At the r2SCAN level, tetragonal MgAlVO$_4$ (P4$_1$22) shows a calculated density of 3.96 g cm⁻³, an energy relative to competing phases of 8 meV atom⁻¹ and an E$_{coh}$ per atom of 6.05 eV atom⁻¹.